Within r2SCAN on r2SCAN+rVV10 geometries, a surface Ir atom (bonded to 9 Ir, and to C of the adsorbate; 0.2 Å above the adsorbate-free surface's top heavy atom; one of 2 alike) beside the adsorbed product of the step W(CO)5* → W(CO)4* + CO* (earlier: W(CO)6 dissociates at its bond to CO) on clean Ir(111) (at a coverage of 0.98/nm²) (remark: the product may have lower forms) is found to have a Bader charge of Ir (ground state) of 0.09 e and a Bader charge of Ir (with the core hole, counting its charge) of -0.07 e.